DFT results

| Formula | Symmetry | Functional | Calculated band gap [eV] |
|---|---|---|---|
| BaAl2Sn2O8 | P-3 | GW (G₀W₀@PBEsol) | 4.97 |